Ni₃Pd₃Fe₂ (Pmmm), -3% (001) biaxial strain by DFT-PBEsol -> net spin moment 1.1 μB/atom
TiGeO4 (I-4) by DFT-PBEsol -> formation energy from the elements -2.3 eV per atom
NaKRbSb (P6̄m2) by PET-MAD-S 1.6+D3(BJ) (machine-learned potential) (remark: without LO-TO splitting) -> highest optical phonon frequency at Γ 151 cm⁻¹
AlYGeO₅ (Pbam), +2.25% [100]/[001] shear strain by DFT-PBEsol -> computed Eg^dir 4.007 eV